DFT results

When Al8P5Bi3 (space group Pm) is calculated with vdW-DF2, the theoretical VBM–CBM gap is 0.3 eV.

When a (001) slab of Ti<sub>2</sub>Ge (space group I4/mmm, tetragonal) (7.1 Å film) is calculated with HISS, the theoretical VBM–CBM gap is 0.0 eV.

We ran r2SCAN+rVV10 on Pd<sub>3</sub>Sb<sub>2</sub> (space group Ibam, orthorhombic) and found that its theoretical VBM–CBM gap is 0.0 eV.

We ran r2SCAN on a (110) thin film of MgCaSrP<sub>2</sub> (about 8 Å thick (on the ordered crystal's own axes), with Cd for the outermost Ca) and found that its theoretical VBM–CBM gap is 1.2 eV.

We ran HSE06 on a (010) slab of ZnCd<sub>3</sub>Se<sub>3</sub>Te (space group Cm, monoclinic) (10.7 Å film) and found that its theoretical VBM–CBM gap is 2.3 eV.

We ran rev-vdW-DF2 on TiZrSn<sub>2</sub>S<sub>4</sub>Se<sub>4</sub> (space group P-1, triclinic) and found that its theoretical VBM–CBM gap is 0.0 eV.

We ran HISS on Al<sub>2</sub>GaInB<sub>2</sub>Sb<sub>6</sub> (space group C2, monoclinic) and found that its theoretical VBM–CBM gap is 0.6 eV.

When a (100) slab of SnRhY<sub>2</sub> (space group P2<sub>1</sub>/m, monoclinic) (17.4 Å film) is calculated with HISS, the theoretical VBM–CBM gap is 0.0 eV.

When the (110) surface of NbRhAu (space group I4mm) (11.9 Å film) is calculated with HISS, the theoretical VBM–CBM gap is 0.0 eV.

We ran PBEsol on a (101) thin film of Cu<sub>4</sub>Ni<sub>2</sub>Y (about 8 Å thick (on the ordered crystal's own axes), with Ag for the outermost Cu) and found that its theoretical VBM–CBM gap is 0.0 eV.

We ran evGW0@r2SCAN on Na<sub>2</sub>BeSiSe<sub>4</sub> (space group I-4, tetragonal) and found that its theoretical VBM–CBM gap is 4.5 eV.

When a (010) slab of HNiOCl (space group R3m, rhombohedral) (4.9 Å film) is calculated with HISS, the theoretical VBM–CBM gap is 4.6 eV.